DFT results

| Crystal | Space group | Case | Theory | Remark | Result |
|---|---|---|---|---|---|
| HgZnSe$_{2}$ | Cm, No. 8 | under uniaxial strain of -0.75% in the [11$\bar{2}$0] direction | DFT-r2SCAN | - | energy relative to the unstrained cell 0.398 meV/atom; uniaxial stress, positive in tension -0.382 GPa |
| Pd$_{3}$Cu$_{7}$ | C2/m, No. 12 | under uniaxial strain of +2.4% in the [001] direction | MACE-MPA-0 (machine-learned potential) | - | energy relative to the unstrained cell 3.147 meV/atom; uniaxial stress, positive in tension 3.020 GPa |
| AlNi | C2/m, No. 12 | under biaxial strain of +3% in the (001) plane | MACE-MPA-0 (machine-learned potential) | - | energy relative to the unstrained cell 19.03 meV/atom; mean in-plane stress, positive in tension 7.463 GPa |
| TiNbN$_{2}$ | P4/mmm, No. 123 | under biaxial strain of +0.8% in the (001) plane | DFT-PBEsol | doubtful | energy relative to the unstrained cell 2.634 meV/atom |